Simulation summary

- Ge on the Cu site at the (101)[010] symmetric tilt grain boundary in θ-CuAl2, substituting for Cu on the boundary plane, one solute atom per 0.92 nm²: r2SCAN (remark: not checked against measurements; a lower structure of the clean boundary exists) segregation energy relative to a substitutional site in bulk CuAl2 (negative = favorable segregation) -0.08 eV